| formula | symmetry | functional | remark | result |
|---|---|---|---|---|
| Ca2TeCl2 | P-3m1 | r2SCAN meta-GGA | doubtful | direction-averaged hole mass m_h (harmonic mean) 0.650 m_e |
| BaCa2Br6 | P-31m | DFT-LDA | - | direction-averaged hole mass m_h (harmonic mean) 1.237 m_e |
| Sr4O2SBr2 | C2/m | DFT (PBEsol) | doubtful | direction-averaged hole mass m_h (harmonic mean) 1.161 m_e |
| RbZnInBr6 | P312 | DFT (PBEsol) | - | direction-averaged hole mass m_h (harmonic mean) 1.400 m_e; isotropic shear modulus μ (Hill approximation) 6.16 GPa; Young's modulus (Voigt–Reuss–Hill average) 16.28 GPa; elastic stiffness constant C11 32.57 GPa; elastic stiffness constant C12 15.09 GPa |